Calculated properties

At the DFT-PBEsol level, FeP₂PdZr₄ [Pm, monoclinic] shows a formation energy per atom of -0.98 eV/atom.

At the r²SCAN+rVV10 level, Al₃MnSi₂Zr₃ [P-62m, hexagonal] shows a formation energy per atom of -0.62 eV/atom.

At the DFT-PBEsol level, Mg₂Pb₃S₅ [C2/m, monoclinic] shows a formation energy per atom of -0.85 eV/atom.

At the DFT-r2SCAN level, S₄SeZr [P2/m, monoclinic] (remark: doubtful: it includes the strain energy of another functional's geometry) shows a formation energy per atom of -0.69 eV/atom.

According to PET-OMat-S (machine-learned potential), In₂LaPdPt [P4/nmm, tetragonal] has a formation energy per atom of -0.72 eV/atom.

According to PET-OMat-S (machine-learned potential), Ti3W3CN5 [P3m1] has a formation energy per atom of -0.78 eV/atom.

According to RPA@r²SCAN, Ca2Rh [Fm-3m] has a formation energy per atom of -0.14 eV/atom.

At the LAK level, Bi₂PS₂ [C2/m, monoclinic] shows a formation energy per atom of -0.26 eV/atom.

According to DFT-r2SCAN, Cr8Ta [I4/mmm] has a formation energy per atom of 0.29 eV/atom.

At the RPA@PBEsol level, RuTi₂ [P-3m1, trigonal] (remark: doubtful: it includes the strain energy of another functional's geometry) shows a formation energy per atom of -0.45 eV/atom.

At the DFT-r2SCAN level, Au₅Os₂Si [Pbam, orthorhombic] shows a formation energy per atom of 0.34 eV/atom.

According to MACE-MPA-0 (machine-learned potential), CuNiSnSe4 [Imma] has a formation energy per atom of -0.26 eV/atom.

At the BEEF-vdW level, Cu₃InSe₆ [Cmmm, orthorhombic] shows a formation energy per atom of -0.04 eV/atom.

At the DFT-r2SCAN level, CsY2Br7 [Cmmm] shows a formation energy per atom of -2.26 eV/atom.

According to DFT-r2SCAN, Ga₂Lu₃RuZn₃ [P-62m, hexagonal] has a formation energy per atom of -0.47 eV/atom.

According to DFT-r2SCAN, Ba₈Cd₃Cu₃Zn₂ [P1, triclinic] has a formation energy per atom of -0.13 eV/atom.

At the TM level, O₆Sr₂TaZr [I4/m, tetragonal] (remark: doubtful: it includes the strain energy of another functional's geometry) shows a formation energy per atom of -3.18 eV/atom.

According to DFT-r2SCAN, Ni₆SbTa [P4/mmm, tetragonal] has a formation energy per atom of -0.20 eV/atom.

According to DFT (LDA), Al₅As₂NP₂ [R3m, rhombohedral] has a formation energy per atom of -0.56 eV/atom.

At the DFT-HSE06 level, Cd6Zn2Se5Te3 [P3m1] (remark: doubtful: it includes the strain energy of another functional's geometry) shows a formation energy per atom of -0.68 eV/atom.

At the DFT-PBEsol level, ordered YHf₀.₅Zr₀.₅Rh₆ [I4/mmm, tetragonal] shows a formation energy per atom of -0.58 eV/atom.

At the PET-OMat-S (machine-learned potential) level, SrMg4Ag5 [P4/mmm] shows a formation energy per atom of -0.22 eV/atom.

According to DFT-HSE06, AgCsS₃ [C2/c, monoclinic] has a formation energy per atom of -0.50 eV/atom.

According to DFT-PBEsol, Co₅NiTi₆ [Immm, orthorhombic] has a formation energy per atom of -0.40 eV/atom.